Computed values

[ωB97M-V//ωB97X-D3(BJ)] gas-phase dissociation 1-C6H12 → CH2CHCH2CH2CH2 + CH3, parent molecule: 1-hexene (remark: not checked against measurements): ΔE_diss(0 K) = 3.79 eV
[PBEsol on r2SCAN geometries] single Ga impurity atom in H-free SiOC glass with 9% C, total charge +3, EF halfway between the band edges, sample mean over cells with the metal at each cell's lowest-energy site (remark: not checked against measurements; the glass is a bond-switching model): dissolution energy relative to bulk Ga = 5.64 eV, solution energy (atomic Ga reference) = 2.57 eV
[transition-state theory on ωB97M-V//r2SCAN+rVV10] amorphous Si3N4, surface groups: 4.3 NH2/nm² + 4.3 NH/nm², reaction N-H* + SiMe3(OMe) → N-SiMe3* + MeOH (SiMe3(OMe) = methoxytrimethylsilane), 1.16 nm² supercell, gas pressure 10 Pa (remark: r2SCAN+rVV10 missed its lab check on sticking probabilities; a higher saddle may lie on the way; its edge-sharing tetrahedra may be unusually reactive; one patch of a glass that a learned potential made; the slab has a lower form): Arrhenius activation energy for reaction from the adsorbed state (250 °C) = 1.47 eV, decadic logarithm of the rate coefficient in s⁻¹ for reaction out of the adsorbed state at 250 °C = -3.8, log kb (base 10, backward reaction, s⁻¹) at 250 °C = 2.6, log10 γ (γ = reaction probability per collision) at 250 °C = -14.6
[RPBE] C interstitial at the NiSi2(111)/3C-SiC(111) coincidence interface with both sides Si-terminated, solute coverage 1 atom per 1.13 nm², 9:13 coincidence cell, 13.9° rotation, SiC strained 2.9% and 2.9% (remark: the same calculation in r2SCAN missed its lab check; an idealized interface, with no sites tried inside the SiC; the conductor would break within itself first): Rice-Wang strengthening energy per solute atom (positive = strengthening, negative = embrittling), solute remaining on the NiSi2 surface = 0.36 eV
[r²SCAN] S occupying Si sites at the coincidence-lattice interface of tetragonal MoSi2(110) against Ta-terminated TaN(0001) (WC structure), solute coverage 1 atom per 0.71 nm², 4:9 coincidence cell, 0.1° rotation, TaN strained 2.8% and 2.5% (remark: this method missed its lab check; an idealized interface, with no sites tried inside the TaN; the host has moments that may be an artifact; the conductor would break within itself first): Rice-Wang strengthening energy per solute atom (positive = strengthening, negative = embrittling), solute remaining on the MoSi2 surface = -1.66 eV, W_sep(segregated) − W_sep(clean) per unit area, solute on the MoSi2 fracture surface = -0.38 J/m^2
[r²SCAN] low-density amorphous InGaZnO4 (4.75 g/cm³), O atom (bonded to 2 Ga and 1 Zn; 3.14 Å from the defect) at an O vacancy (charge 0; the missing O was bonded to 1 In, 1 Ga and 1 Zn; nearest metals In at 1.5 Å, Zn at 1.7 Å, Ga at 2.7 Å, Zn at 2.9 Å and Zn at 3.5 Å) (remark: such values missed their lab check; a learned potential made the glass; includes a lasting rearrangement of the glass): ¹⁷O quadrupolar coupling constant C_Q = 4.64 MHz, EFG asymmetry parameter η = 0.44
[rev-vdW-DF2] decomposition of adsorbed cyclic CH(O)CHCHCHCH to adsorbed cyclopentadienyl and adsorbed atomic oxygen on the (0001) surface of cobalt (remark: this method missed its lab check): activation barrier relative to the adsorbed reactant = 0.38 eV
[ωB97M-V//r2SCAN+rVV10] amorphous AlOF, reaction Al* + F* + HI(g) → AlI* + HF(g) at a top Al atom (originally bonded to 4 F and 2 O), reconstructed surface, 1.39 nm² cell (remark: not checked against measurements; one site of one small amorphous model): ΔE of ligand uptake = 0.25 eV
[PBEsol ΔSCF on HSE06 geometries] Al2O3 on (0001) Al0.25Ga0.75N, Al atom (bonded to 2 O at 1.78 to 1.87 Å and 2 N at 1.79 to 1.85 Å; 1.7 Å from the defect's centre; 0.7 Å into the amorphous Al2O3 from the interface at the N face (000-1) of Al0.25Ga0.75N) at an O vacancy (charge 0; 1.1 Å into the amorphous Al2O3 from the interface at the N face (000-1) of Al0.25Ga0.75N) in a stack (remark: atoms' shifts narrowly missed their lab check; one small model of the interface; the glass has partly ordered; atoms move off their sites; the frozen core made Al's shifts 12% off in test molecules): change in the same atom's Al 2p binding energy on introducing the defect = -0.83 eV, Al 2p initial-state shift referenced to the same atom without the defect = -0.67 eV, contribution of final-state screening to the aluminum 2p XPS shift compared with the same atom without the defect = -0.16 eV
[PBE0-D3(BJ)/SMD//B3LYP-D4] the aqueous cleavage of the Si-N bond of Si(NH2)2(OH)-NHSiH3 (a cluster model of silicon nitride) by NH2OH (by its O), 3 further explicit waters, etchant at 1 mol/L, associative path (remark: this method missed its lab check; probably overstates the barrier, as another protonated group would leave first; ωB97M-V's Si-N barriers are far below those from measured etch rates): Gibbs free energy barrier at 25 °C (largest rise from the reactants or any preceding minimum) = 57.0 kJ/mol, log₁₀(k_TST/s⁻¹) per bond (25 °C, [etchant] = 1 M) = 2.8
[r2SCAN+rVV10] Si(111), with one F on each top Si atom, etch step (*Si)3Si• + SF4(g) → (*Si)3SiF + SF3(g) (the dangling bond taking F from SF4), 1.15 nm² cell: interatomic Si-F distance in the activated complex (bond made by the reaction) = 2.08 Å, interatomic F-S distance in the activated complex (bond cleaved by the reaction) = 1.96 Å, lower limit of the imaginary vibrational frequency at the transition state = 222 cm-1
[HISS] monoclinic HfO2 in #14, point defect C_i, spin-polarized, total moment 0 μB at charge state +4 and 1 μB at charge state +3, not the lowest-energy structure but a metastable one at charge state +4 (remark: one charge is never the lowest (negative U); this method missed its lab check): transition level ε(3+/4+) measured from the VBM = 2.99 eV, transition level ε(3+/4+) measured down from the CBM = 3.59 eV